Simulation summary

HISS gives O vacancy close to the Si(111)/SiO₂ interface (2.5 Å into the amorphous SiO2 from interface 2, at a site bonded to 2 Si) (remark: one site in one model; a metastable level in HSE06; the carrier is trapped on other atoms nearby; its rebonding leaves an atom further out short of a bond; the defect moves or rebonds away from this site; the same calculation in HSE06 missed its lab check) a +2/+1 CTL with respect to the VBM of Si of 0.60 eV.
r²SCAN ΔSCF on r²SCAN+rVV10 geometries predicts that a C atom (in C6H18N3Si; bonded to 3 H and N; one of 6 alike) of reacted SiH(NMe2)3 (split into C6H18N3Si (on Co and Si) and H (on Co)) on CoSi₂(111) without adsorbates, its outer trilayer consisting of one Co plane between two Si planes (coverage 0.91 per nm²) (remark: not checked against measurements; other products may be lower) has a C 1s CLS (ref.: C bonded to 3 H and N in SiH(NMe2)3 gas, WF of adsorbate-free surface added) of 0.08 eV.
r²SCAN ΔSCF predicts that a Ga atom (neighbours O at 1.80, 1.84, 1.87 and 1.98 Å; nearest metal Zn at 2.89 Å) in amorphous 2:1:2 indium-gallium-zinc oxide (defect-free, quenched sample 6) (remark: not checked against measurements; a learned potential made the glass) has a ΔE_B(Ga 2p) with respect to the pristine-film Ga average of 0.16 eV.
DD-PBE0 on HSE06 geometries gives Al on Ga's site next to Mn on Ga's site in wurtzite GaN (P63mc) (charge -1, spin 5/2, about C1 symmetry, nucleus: Ga with 4 N at 1.90 to 1.96 Å, 3.18 Å from the atom with the most spin) an e²qQ/h for ⁶⁹Ga of -13.1 MHz and a Voronoi atomic spin population ρ of 0.011 electrons.
HSE06 predicts that the complex formed by a lithium interstitial and magnesium replacing hafnium (Liᵢ–Mg_Hf) in monoclinic HfO₂ (P2₁/c, monoclinic) (charge 0, spin 1/2, about C1 symmetry, nucleus: O with 1 Li at 2.18 Å, 2 Hf at 2.18 to 2.25 Å and 1 Mg at 2.26 Å, with the most spin) (remark: this charge is never the stable one) has a ¹⁷O A_iso of -43.2 MHz, an A_dip(¹⁷O) (A∥ = A_iso + 2A_dip) of -123 MHz, a C_Q(¹⁷O) of -14.7 MHz, an asymmetry of the EFG tensor of 0.11, a Voronoi atomic spin population ρ of 0.830 electrons and a PAW-sphere s spin population of the atom of 0.011 electrons.
PBEsol predicts that sulfur replacing oxygen (SO) in α-Al₂O₃ (charge +4, S relaxed off the site, like an interstitial beside a vacancy) has a distance r(S–O) to the nearest O (counting atoms neighbouring S or its initial position) of 1.62 angstrom, a S–O stretching force constant for the nearest O among the neighbors of S and of its initial site of 20.6 eV/Å², a S–O distance for the 2nd nearest O atom among the neighbors of S and of its initial site of 1.63 angstrom, a k_stretch(S–O) for the 2nd nearest O neighbouring S or its starting site of 19.1 eV/Å², a distance r(S–Al) to the nearest Al (counting atoms neighbouring S or its initial position) of 2.19 angstrom and a S–Al stretching force constant for the nearest Al among the neighbors of S and of its initial site of 12.2 eV/Å².
rev-vdW-DF2 gives a bilayer of α-In2Se3-type Ga2S3 (fourfold side down) on α-In2Se3-type Ga2S3 (fourfold side up) sliding from AcBbA BaAcB to AcBbA CbBaC stacking (sites lettered from the bottom, anions in capitals) (remark: not checked against measurements) a peak interlayer shear stress (out of AcBbA CbBaC stacking) of 327 MPa.
r2SCAN predicts that an O atom (bonded to 3 Ga; 2.55 Å from the defect) at an O vacancy holding one H (charge +1; as H on metal; the missing O was bonded to 1 In and 2 Ga; nearest metals Ga at 1.7 Å, In at 2.2 Å, Ga at 2.8 Å, Ga at 3.0 Å and Ga at 3.3 Å) in amorphous In-Ga oxide (In:Ga = 1:5) (remark: not checked against measurements; a learned potential made the glass; includes a lasting rearrangement of the glass; without the cell's charged background, about 0.2 eV higher per unit of positive charge; with the core hole its sign may differ) has a ΔE_B(O 1s, initial state) with respect to the pristine-film O average of 0.25 eV and an O 1s binding energy shift in the initial-state approximation, relative to the same atom without the defect of 0.29 eV.
HSE06 predicts that a Ge dangling bond with three O back-bonds plus an added Br atom near the interface between GeO₂ and Ge(001) (3.6 Å into the amorphous GeO2 from interface 2) (remark: one site in one model; a nearby site is lower; a lower state of another sort isn't counted; the site was built around H, so may be tight; a lower structure may be missing; not checked against measurements) has an E_bind of Br (isolated-atom reference, positive = stable against loss of the atom), same charge 0 with and without the atom of 2.59 eV and a BE relative to gas-phase atomic Br (E_F = (E_C + E_V)/2 of Ge, positive = favorable binding) of 2.59 eV.
DD-PBE0 + transition-state theory with r²SCAN prefactors gives V_O in amorphous In-Ga-Zn-O (In:Ga:Zn = 10:1:1 at. ratio) (mean over samples) (remark: a learned potential made the glass; not checked against measurements) a common logarithm of the defect's effective diffusion coefficient in cm² s⁻¹, 100 °C, E_F = E_C, trapping at charge 0 included of -19.9, a common logarithm of the defect's effective diffusion coefficient in cm² s⁻¹, 200 °C, E_F = E_C, trapping at charge 0 included of -16.0, a common logarithm of the defect's effective diffusion coefficient in cm² s⁻¹, 300 °C, E_F = E_C, trapping at charge 0 included of -13.6 and a common logarithm of the defect's effective diffusion coefficient in cm² s⁻¹, 400 °C, E_F = E_C, trapping at charge 0 included of -11.8.
LC-ωPBE-D3(BJ)/SMD//B3LYP-D4 gives the aqueous oxidation of the Si-Si bond of SiH(NH2)2-SiH3 (a cluster model of silicon-rich nitride) by HO2⁻ (3 further explicit waters, etchant at 1 mol/L, multistep oxidation) (remark: this method missed its lab check) a Gibbs free energy of the reactant complex relative to the separated reactants at 25 °C of 17.4 kJ/mol, a G(TS1) − G(separated reactants) for Si–O formation at 25 °C of 31.6 kJ/mol, a ΔG(INT) vs. separated reactants (adduct, 25 °C) of 10.9 kJ/mol, a ΔG(isolated reactants → TS2) at 25 °C (Si-O forms while Si-Si and O-O break in TS2) of 55.9 kJ/mol and a G_rel of the product complex (25 °C, reference: infinitely separated reactants) of -542.1 kJ/mol.
rev-vdW-DF2//r²SCAN+rVV10 gives the reaction Y(OCH3)* + F* + Si(CH3)3(OCH3)(g) → Y(OCH3)2* + SiF(CH3)3(g) at a top Y atom (originally bonded to 3 O and 3 F) on fluorinated bixbyite Y₂O₃(111), F areal density 3.1 × 10¹⁴ cm⁻² (1.94 nm² cell) (remark: not checked against measurements) an energy change on ligand uptake of 0.01 eV.